According to rev-vdW-DF2, Mg₂CdCuO₄ (space group P4mm) has an energy of formation of -1.61 eV/atom.